{"formula": "Al2 N1 P1", "sg": "R3m", "xc": "SevenNet-l3i5 (machine-learned potential)", "volume [Å3/atom]": 14.8}